[ωB97M-V//ωB97X-D3(BJ)] gas-phase dissociation GaMe2(NCO) → GaMe(NCO) + CH3 (remark: not checked against measurements): bond dissociation energy (BDE) at 0 K = 3.23 eV
[ωB97M-V//ωB97X-D3(BJ)] gas-phase dissociation GeH3(vinyl) → GeH3 + C2H3 (remark: not checked against measurements): bond dissociation energy (BDE) at 0 K = 3.62 eV
[B2GP-PLYP-D3(BJ)//ωB97X-D3(BJ)] removal of one bromine atom from an isolated GeBrI2 molecule to leave GeI2 (remark: not checked against measurements): bond dissociation energy (BDE) at 0 K = 1.68 eV
[ωB97M-V//ωB97X-D3(BJ)] the gas-phase dissociation tBuCHO → (CH3)2CCHO + CH3, parent molecule: 2,2-dimethylpropanal (remark: not checked against measurements): bond dissociation energy (BDE) at 0 K = 3.14 eV
[B2GP-PLYP-D3(BJ)//ωB97X-D3(BJ)] the gas-phase dissociation ZrCl(NH2)3 → ZrCl(NH2)2 + NH2 (remark: not checked against measurements): bond dissociation energy (BDE) at 0 K = 4.27 eV
[PBE0-D3(BJ)//ωB97X-D3(BJ)] gas-phase dissociation SnCl2(NMe2)2 → SnCl2(NMe2) + NMe2 (remark: not checked against measurements): bond dissociation energy (BDE) at 0 K = 1.95 eV
[PBE0-D3(BJ)//ωB97X-D3(BJ)] gas-phase dissociation GeMe(NH2)2 → GeMe(NH2) + NH2 (remark: not checked against measurements): bond dissociation energy (BDE) at 0 K = 1.92 eV
[r2SCAN-D4//ωB97X-D3(BJ)] gas-phase dissociation GeCl3(OSiMe3) → GeCl3 + OSiMe3 (remark: not checked against measurements): bond dissociation energy (BDE) at 0 K = 4.14 eV
[PBE0-D3(BJ)//ωB97X-D3(BJ)] removal of one fluorine atom from an isolated C2HF molecule to leave C2H, parent molecule: fluoroacetylene (remark: not checked against measurements): bond dissociation energy (BDE) at 0 K = 5.65 eV
[PBE0-D3(BJ)//ωB97X-D3(BJ)] bond scission in a free Ir(C2H4) molecule yielding Ir and C2H4 (remark: not checked against measurements; includes a large, rough spin-orbit shift): bond dissociation energy (BDE) at 0 K = 2.04 eV
[ωB97M-V//ωB97X-D3(BJ)] vapor-phase VO(NH2) splitting into neutral VO and NH2 fragments (remark: not checked against measurements): bond dissociation energy (BDE) at 0 K = 3.43 eV
[CCSD(T)//ωB97X-D3(BJ)] removal of one bromine atom from an isolated GeBr2I molecule to leave GeBrI (remark: not checked against measurements): bond dissociation energy (BDE) at 0 K = 1.52 eV
[CCSD(T)//ωB97X-D3(BJ)] bond scission in a free Ir(PF3) molecule yielding Ir and PF3 (remark: not checked against measurements; includes a large, rough spin-orbit shift): bond dissociation energy (BDE) at 0 K = 2.67 eV
[PBE0-D3(BJ)//ωB97X-D3(BJ)] removal of one chlorine atom from an isolated SiCl3(NH3) molecule to leave SiCl2(NH3) (remark: not checked against measurements): bond dissociation energy (BDE) at 0 K = 2.41 eV
[ωB97M-V//ωB97X-D3(BJ)] gas-phase diatomic LuBr dissociating to Lu + Br (remark: not checked against measurements; includes a large, rough spin-orbit shift; an atom's spin-orbit lowering may be too small): bond dissociation energy (BDE) at 0 K = 4.85 eV
[CCSD(T)//ωB97X-D3(BJ)] gas-phase dissociation ZnEtBr → ZnBr + C2H5 (remark: not checked against measurements): bond dissociation energy (BDE) at 0 K = 3.03 eV